We ran PET-OMat-S (machine-learned potential) on HfZrCuAl (F$\bar{4}$3m, cubic) and found that its formation enthalpy is 0.19 eV atom⁻¹.

When ZrVCN (P4/mmm, tetragonal) is calculated with GGA-PBEsol (remark: doubtful), the mass density is 6.530 g/cm3, the mean nearest-neighbour distance is 2.157 Å, the cell length a is 3.149 Å, the length of lattice vector c is 4.313 Å and the average of the 6 shortest interatomic distances from the V site is 2.203 Å.

When Co$_{2}$Os$_{2}$O$_{7}$ (Fd$\bar{3}$m, cubic) is calculated with r²SCAN, the magnetic moment per atom is 0.28 Bohr magnetons per atom.

We ran GGA-PBE on ZrTi$_{3}$Si$_{2}$Ge$_{2}$ (Pm, monoclinic) (external pressure of 4 GPa) and found that its density of states within about 0.2 eV of the Fermi energy is 0.412 states/eV per atom.